Sc5GeSeS4 (C2/m), +2.4% biaxial strain in the (010) plane
functional: PBEsol
calculated Eg: 0.00 eV